DFT results

(101) surface of α-cristobalite SiO2 with 4.9 Q³ silanols/nm², band of the antisymmetric Si-Cl stretch of Cl bonded to Si (mixed with the skeletal bend at Si bonded to three Cl and O; 2 modes per cell) at the reacting site after the step Hf-O-H* + SiCl4 → Hf-O-SiCl3* + HCl (earlier: HfCl4 binds at O-H and loses Cl as HCl, then H2O replaces the grafted group's Cl with OH, releasing HCl (three times)), 1.6 nm² cell; GGA-PBEsol (remark: the product may have lower forms); bond length averaged over the stretching bonds 2.034 angstrom